Computed values

Formula  Case  Theory  Remark  ΔBE(Ga 2p) relative to the Ga mean in the defect-free film [eV]
amorphous In-Ga oxide (In:Ga = 1:2)  Ga atom (neighbours O at 1.88, 1.89, 1.93 and 2.16 Å; H at 1.61 Å; nearest metal In at 2.99 Å; 1.61 Å from the defect) at an O vacancy holding two H (charge 0; as two H on metals; the missing O was bonded to 3 Ga; nearest metals Ga at 1.9 Å, Ga at 2.3 Å, Ga at 2.7 Å, Ga at 3.0 Å and Ga at 3.3 Å)  r2SCAN ΔSCF  not checked against measurements; a learned potential made the glass; includes a lasting rearrangement of the glass  -0.35